{"compound": "O1 Si1 Zr3", "space_group": "Cmcm, #63", "system": "(132) face", "method": "r²SCAN", "specific surface energy [J m-2]": 1.89}